Simulation summary

crystal & symmetry & system & functional & mean distance to the nearest neighbour [Å] & distance between the film's outermost nuclei [Å] & shortest distance between two atoms [Å] \\
\hline
Pt$_7$Rh$_3$ (100) & C2/m, no. 12 & 6.9 Å thick film & r²SCAN & 2.616 & 5.218 & 2.589 \\